Simulation summary

crystal; space group; case; method; volume [Å³ per atom]
Ge3Ru4Si; R3; -1.5% biaxial strain parallel to (0001); SevenNet-0+D3(BJ) (machine-learned potential); 13.5